Computed values

Q: What does DFT (r2SCAN) give for LaIr₂In₅ [No. 71]?
A: The electric field gradient Vzz at Ir is 7.66 ×10²¹ V/m² and the ηQ(Ir) is 0.01.